With optB88-vdW, we obtain for InBPSb [R3m] (at 3 GPa) a mean electron effective mass of 0.34 electron masses. Calculations on orthorhombic Ba2SrZr3O9 [Pmm2, No. 25] with DFT (r2SCAN) yield a mean electron effective mass of 0.53 electron masses. With DFT (LDA), we obtain for monoclinic CaCH2O3Cl [C2/m, No. 12] ((001) in-plane biaxial strain of +2%) (remark: doubtful) a mean electron effective mass of 2.67 electron masses. Calculations on orthorhombic LaAlZrO5 [Amm2, No. 38] (external pressure of 6 GPa) with MS2 yield a mean electron effective mass of 0.60 electron masses.